DFT results

the gas-phase abstraction Ni(dmap)2 + OH → Ni(CH3N(CH3)CH2C(CH3)O)(dmap) + H2O, dmap: 1-dimethylamino-2-propoxide | ωB97X-D3(BJ) | Hirshfeld atomic charge of nickel in product 1: -0.02 e | O–H internuclear separation for the new bond in the second-listed product: 0.96 Å | Mayer bond order between the newly bonded O and H atoms in the second product: 1.00 | O Hirshfeld charge (product 2): -0.33 e